O vacancy near the interface of monoclinic ZrO<sub>2</sub>(001) on amorphous SiO<sub>2</sub>, 5.9 Å into the monoclinic ZrO<sub>2</sub> layer from interface 2, 3-fold coordinated by Zr; HSE (remark: one site in one model; this method missed its lab check); optical level for charge -1 to 0, above the valence-band maximum of monoclinic ZrO<sub>2</sub>: 4.20 eV; energy gained by relaxing the defect in charge state 0 from the geometry of charge state -1: 0.86 eV; mass-weighted structural difference between the equilibrium geometries in charge states 0 and -1: 2.2 amu^½ Å
single Y atom on freestanding 1T-HfSe<sub>2</sub> monolayer with two Se vacancies at nearest sites on opposite faces; r2SCAN+rVV10 (remark: not checked against measurements; may not be converged; the empty opening is metastable); through-sheet diffusion barrier from where the atom lands: 1.33 eV; penetration barrier through the sheet from the most stable site: 1.37 eV